formula, space group, functional, remark, highest zone-center phonon frequency [cm-1]
MgN4Sn3, Pm-3m, DFT (PBEsol), without LO-TO splitting, 413
Co5Cu2Ni3, Amm2, SevenNet-l3i5 (machine-learned potential), without LO-TO splitting, 303
Ag6SeO6, R-3, SevenNet-0 (machine-learned potential), doubtful: it relaxed to a cell whose proportions differ from the given one's by over 8%; without LO-TO splitting, 522
CdSrPBr, R3m, DFT (PBEsol), without LO-TO splitting, 270